Zn(0001)/MgTe<sub>2</sub>O<sub>5</sub>(010) interface by r2SCAN+rVV10 => shortest interfacial contact distance 2.21 Å, interfacial dipole 0.480 eV
Ta<sub>2</sub>C(0001)/Yb<sub>3</sub>Si<sub>5</sub>(10-10) interface by r2SCAN+rVV10 => work of separation 3.88 J/m2, shortest interfacial contact distance 2.51 Å